ScNi2B2C in I4/mmm (temperature: 300) was studied in PET-MAD, anharmonic (SCPH), static frequency at 300 K, on a structure that the potential relaxed and DFT didn't, where its static frequency of the lowest-lying zone-centre optic mode at 300 K by SCPH with a machine-learning interatomic potential equals 162 cm-1. BiSn$_4$PTe$_4$ in Cm (temperature: 300) was studied in PET-OMat, anharmonic (SCPH), static frequency at 300 K, on a structure that the potential relaxed and DFT didn't, where its static frequency of the lowest-lying zone-centre optic mode at 300 K by SCPH with a machine-learning interatomic potential equals 33 cm-1. Within PET-MAD, anharmonic (SCPH), static frequency at 300 K, on a structure that the potential relaxed and DFT didn't, Cs$_3$(P$_2$O$_2$F$_{10}$)(PF$_6$) in P$\bar{1}$ (temperature: 300) is found to have a static frequency of the lowest-lying zone-centre optic mode at 300 K by SCPH with a machine-learning interatomic potential of 8 cm-1.